r²SCAN+rVV10 predicts that MoF6 adsorbed on bare Cu(100) (coverage 0.99 per nm², intact) has a shortest bond length between an F atom of the adsorbate and an Cu atom of the surface of 2.02 angstrom and a largest Δd(Mo-F) on adsorption of 0.227 angstrom.